Computed values

We ran HSE06 ΔSCF on r²SCAN+rVV10 geometries on a surface Cu atom (bonded to O, and to Cl of the adsorbate; 0.7 Å below the adsorbate-free surface's top heavy atom) beside reacted SiMe3Cl (split into C3H9Si (on Cu and O) and Cl (on Cu)) on clean Cu2O(111) surface (at a coverage of 0.81/nm²) (remark: its lab check passed, but had no case like this; another termination may be more stable; the surface is metastable, as it has a lower form; includes a rearrangement of the slab; its calibration, in a metal, may not carry over; other products may be lower; less sure for a transition metal in a compound) and found that its core-level Cu 2p3/2 binding energy (from the vacuum level of the adsorbate-free surface, calibrated to one measured line) is 937.73 eV.
We ran RPBE ΔSCF on r²SCAN+rVV10 geometries on a surface Cu atom (bonded to 9 Cu, and to N of the adsorbate; 0.2 Å above the adsorbate-free surface's top heavy atom) beside the adsorbed product of the step NMe2* → MeN=CH2* + H* (earlier: NMe2 is adsorbed alone) on bare Cu(111) (coverage 1.14 per nm²) (remark: its lab check passed, but had no case like this; the product may have lower forms) and found that its core-level Cu 2p3/2 binding energy (from the Fermi level, calibrated to one measured line) is 932.55 eV and its core-level Cu 2p3/2 binding-energy shift (relative to the substrate's own line) is -0.26 eV.